Computed values

ordered LaP₀.₅Sb₀.₅ [R3̄m] by PBEsol → density of states N(E) averaged over approximately E_F ± 0.4 eV 0.252 states/eV per atom, maximum phonon frequency at Γ (simulation cell) 220.1 cm⁻¹
Sc₃AlB₈ [P6/mmm] by r2SCAN → density of states N(E) averaged over approximately E_F ± 0.4 eV 0.223 states/eV per atom, G_VRH 185.1 GPa, Young's modulus (Voigt–Reuss–Hill average) 423.8 GPa, elastic constant C11 525.9 GPa, elastic constant C12 76.24 GPa, elastic constant C13 49.11 GPa